Computed values

DFT-r2SCAN gives VRuIr2 (Ama2) an elastic constant (C11) of 631 GPa, an elastic constant (C12) of 197 GPa, an elastic constant (C13) of 207 GPa, an elastic constant (C22) of 599 GPa, an elastic constant (C23) of 194 GPa and an elastic constant (C33) of 574 GPa.

DFT-r2SCAN predicts that La2Ir4GeP3 (P-4m2) has an elastic constant (C11) of 250 GPa, an elastic constant (C12) of 149 GPa, an elastic constant (C13) of 139 GPa, an elastic constant (C33) of 291 GPa, an elastic constant (C44) of 94.0 GPa and an elastic constant (C66) of 79.0 GPa.

DFT-r2SCAN gives ScCu5Sn2 (P4/mmm) an elastic constant (C11) of 186 GPa, an elastic constant (C12) of 52.3 GPa, an elastic constant (C13) of 102 GPa, an elastic constant (C33) of 130 GPa, an elastic constant (C44) of 55.2 GPa and an elastic constant (C66) of 17.7 GPa.

DFT-r2SCAN gives Ca2Cu4Ga3Si (P-4m2) an elastic constant (C11) of 137 GPa, an elastic constant (C12) of 33.1 GPa, an elastic constant (C13) of 70.2 GPa, an elastic constant (C33) of 129 GPa, an elastic constant (C44) of 31.2 GPa and an elastic constant (C66) of 30.1 GPa.

DFT-r2SCAN gives Ca5InAl5 (P-6m2) an elastic constant (C11) of 89.2 GPa, an elastic constant (C12) of 22.8 GPa, an elastic constant (C13) of 20.5 GPa, an elastic constant (C33) of 89.8 GPa and an elastic constant (C44) of 17.5 GPa.

DFT-r2SCAN predicts that La3Ni4 (Immm) has an elastic constant (C11) of 92.1 GPa, an elastic constant (C12) of 53.0 GPa, an elastic constant (C13) of 48.5 GPa, an elastic constant (C22) of 87.5 GPa, an elastic constant (C23) of 61.0 GPa and an elastic constant (C33) of 64.2 GPa.

r2SCAN+rVV10 predicts that K2SnS3 (P-1) has an elastic constant (C45) of -0.9 GPa, an elastic constant (C46) of -1.3 GPa and an elastic constant (C56) of -0.4 GPa.

DFT-r2SCAN gives RuRhIn2 (Fm-3m) an elastic constant (C11) of 271 GPa, an elastic constant (C12) of 132 GPa and an elastic constant (C44) of 101 GPa.

DFT-r2SCAN predicts that NbV5Ir2 (P-4m2) has an elastic constant (C11) of 480 GPa, an elastic constant (C12) of 135 GPa, an elastic constant (C13) of 140 GPa, an elastic constant (C33) of 457 GPa, an elastic constant (C44) of 105 GPa and an elastic constant (C66) of 105 GPa.

DFT-r2SCAN gives Sr3Ge2N2 (P21/m) an elastic constant (C44) of 33.3 GPa, an elastic constant (C55) of 32.6 GPa, an elastic constant (C66) of 22.8 GPa, an elastic constant (C15) of -3.7 GPa, an elastic constant (C25) of -1.8 GPa and an elastic constant (C35) of -3.4 GPa.

DFT-r2SCAN gives V2WP3 (Pmc21) an elastic constant (C44) of 98.9 GPa, an elastic constant (C55) of 178 GPa and an elastic constant (C66) of 118 GPa.

DFT-r2SCAN predicts that Co5Ir3 (C2/c) has an elastic constant (C44) of 108 GPa, an elastic constant (C55) of 138 GPa, an elastic constant (C66) of 107 GPa, an elastic constant (C15) of -20.4 GPa, an elastic constant (C25) of 5.8 GPa and an elastic constant (C35) of -3.4 GPa.

DFT-r2SCAN predicts that Y3Al3Sn2 (Cmcm) has an elastic constant (C11) of 113 GPa, an elastic constant (C12) of 56.3 GPa, an elastic constant (C13) of 61.1 GPa, an elastic constant (C22) of 142 GPa, an elastic constant (C23) of 14.6 GPa and an elastic constant (C33) of 126 GPa.

DFT-r2SCAN gives YScPt2 (P21/m) an elastic constant (C44) of 55.7 GPa, an elastic constant (C55) of 37.5 GPa, an elastic constant (C66) of 48.6 GPa, an elastic constant (C15) of 5.5 GPa, an elastic constant (C25) of 1.2 GPa and an elastic constant (C35) of 22.0 GPa.

r2SCAN+U predicts that Ba2Mn2TiSi2O9(PO4) (P-1) has an elastic constant (C44) of 31.3 GPa, an elastic constant (C55) of 35.3 GPa, an elastic constant (C66) of 42.0 GPa, an elastic constant (C14) of 7.2 GPa, an elastic constant (C15) of 4.2 GPa and an elastic constant (C16) of 3.1 GPa.

r2SCAN+rVV10 predicts that In2Sn2Se5 (C2/m) has an elastic constant (C11) of 26.6 GPa, an elastic constant (C12) of 16.9 GPa, an elastic constant (C13) of 16.0 GPa, an elastic constant (C22) of 62.8 GPa, an elastic constant (C23) of 32.3 GPa and an elastic constant (C33) of 82.0 GPa.

DFT-r2SCAN gives MnFe2 (C2/m) an elastic constant (C11) of 196 GPa, an elastic constant (C12) of 86.0 GPa, an elastic constant (C13) of 62.9 GPa, an elastic constant (C22) of 158 GPa, an elastic constant (C23) of 105 GPa and an elastic constant (C33) of 180 GPa.

DFT-r2SCAN gives TiNbPd4 (Pmmm) an elastic constant (C44) of 102 GPa, an elastic constant (C55) of 51.9 GPa and an elastic constant (C66) of 111 GPa.

r2SCAN+rVV10 predicts that Cd(C2H6OS)2(SCN)2 (P-1) has an elastic constant (C44) of 8.4 GPa, an elastic constant (C55) of 6.7 GPa, an elastic constant (C66) of 5.2 GPa, an elastic constant (C14) of 1.2 GPa, an elastic constant (C15) of -7.3 GPa and an elastic constant (C16) of 2.7 GPa.

DFT-r2SCAN gives Sc2ZrZn9 (R-3m) an elastic constant (C11) of 162 GPa, an elastic constant (C12) of 71.1 GPa, an elastic constant (C13) of 64.0 GPa, an elastic constant (C33) of 187 GPa, an elastic constant (C44) of 64.9 GPa and an elastic constant (C14) of 3.0 GPa.

DFT-r2SCAN gives Cu2InS3 (Fdd2) an elastic constant (C44) of 39.0 GPa, an elastic constant (C55) of 38.2 GPa and an elastic constant (C66) of 14.8 GPa.

DFT-r2SCAN gives ScPt3Ga2 (P63/mmc) an elastic constant (C11) of 289 GPa, an elastic constant (C12) of 157 GPa, an elastic constant (C13) of 112 GPa, an elastic constant (C33) of 231 GPa and an elastic constant (C44) of 60.0 GPa.

r2SCAN+rVV10 gives SrLaAgTeS2 (Cmcm) (remark: elastically unstable) an elastic constant (C11) of 107 GPa, an elastic constant (C12) of 27.9 GPa, an elastic constant (C13) of 14.1 GPa, an elastic constant (C22) of 53.6 GPa, an elastic constant (C23) of 20.8 GPa and an elastic constant (C33) of 67.7 GPa.

DFT-r2SCAN predicts that Hf2NiSi2 (C2/m) has an elastic constant (C46) of 13.4 GPa.